Crystal, Space group, System, Theory, Remark, top zone-centre optical mode [cm^-1]
La6As2Se3S, "C2, #5", -, DFT-PBEsol, without LO-TO splitting, 230
YSc2InN4, P4/mmm, +1% biaxial strain in the (001) plane, DFT-r2SCAN, without LO-TO splitting, 542